α-cristobalite SiO₂(101) surface with 4.9 single silanol groups per nm², band of the antisymmetric Ge-O stretch of OH bonded to Ge (mixed with the Ge-O stretch of O bonded to Ge and Hf; torsion of OH bonded to Ge; one mode per cell) at the reacting site after the step Ge-O-H* + Hf(NMe2)4 → Ge-O-Hf(NMe2)3* + HNMe2 (earlier: GeCl4 binds at O-H and loses Cl as HCl, then H2O replaces the grafted group's Cl with OH, releasing HCl (three times)), 1.6 nm² supercell
functional: DFT (PBEsol)
remark: the product may have lower forms
bond length averaged over the stretching bonds: 1.746 Å

β-Si₃N₄(0001) (NH₂: 6.0 nm⁻², NH: 6.0 nm⁻²), band of the antisymmetric N-H stretch of NH2 bonded to Si (one mode per cell) at the reacting site after the step Ru(dmbd)(CO)3 → Ru(dmbd)(CO)2* + CO (dmbd = 2,3-dimethylbutadiene), 1.5 nm² supercell
functional: DFT (PBEsol)
remark: the product may have lower forms
bond length averaged over the stretching bonds: 1.024 Å

Si(111), with one OH on each top Si atom, band of the Mo-O stretch of O bonded to Mo and Si (mixed with the Si-O stretch of O bonded to Mo and Si; bend of OH bonded to Si; one mode per cell) at the reacting site after the step O-H* + MoO2Cl2 → O-MoO2Cl* + HCl, 1.2 nm² cell
functional: rev-vdW-DF2
remark: an idealized termination; the product may have lower forms
bond length averaged over the stretching bonds: 1.823 Å